We ran DFT-HSE06 on a Mg–N defect pair ($\mathrm{Mg_{B}}$–$\mathrm{N_{B}}$) in hexagonal BN (at the measured lattice, charge +2, spin 1/2, about C1 symmetry, nucleus: N with 2 B at 1.43 Å and 1 Mg at 1.97 Å, with the most spin) and found that its ¹⁴N HFC principal value A$_{ii}$ (lowest in magnitude) is 5.31 MHz, its principal component of A(¹⁴N) with the second-largest magnitude is 6.82 MHz, its A(¹⁴N) principal value (largest in magnitude) is 106 MHz and its core-polarization correction to the ¹⁴N Fermi-contact hyperfine coupling is -32.8 MHz.